DFT results

r2SCAN ΔSCF on r2SCAN+rVV10 geometries gives a surface In atom (bonded to 5 O, and to Cl of the adsorbate; 1.3 Å below the adsorbate-free surface's top heavy atom) beside intact adsorbed MoO2Cl2 on C-type (bixbyite) In2O3(111) without adsorbates (areal coverage of 0.56 per square nanometer) (remark: its lab check passed, but had no case like this; its calibration, in a metal, may not carry over; at best metastable, as a reacted form is lower) a core-level In 3d5/2 binding energy (from the vacuum level of the adsorbate-free surface, calibrated to one measured line) of 449.90 eV.